DFT results

Within DD-RSH-CAM, the point defect Cr_i in alpha-arsenic(III) selenide is found to have a d_min(Cr–Se), q = +2 of 2.62 angstrom and a d_min(Cr–Se), q = +1 of 2.68 angstrom.